Simulation summary

crystal & system & method & remark & electronic energy change of the reaction, ΔE [eV] & reaction free energy at 200 °C with each gas at 1 bar [eV] & reaction free energy at 300 °C with each gas at 1 bar [eV] & reaction free energy at 400 °C with each gas at 1 bar [eV] \\
\hline
the reaction Ru(C6H6)(tmm)(g) + 4 NH3(g) → Ru(s) + C6H6(g) + 4 HCN(g) + 7 H2(g) & tmm: trimethylenemethane & optB88-vdW//rev-vdW-DF2 & this method missed its lab check, putting depositions too far uphill & 6.46 & 0.40 & -0.53 & -1.48 \\
reaction MoH2Cp2(g) + 10 H2O2(g) → Mo(s) + 10 CO2(g) + 16 H2(g) & - & optB88-vdW//rev-vdW-DF2 & this method missed its lab check, putting depositions too far uphill & -27.02 & -38.24 & -39.99 & -41.77 \\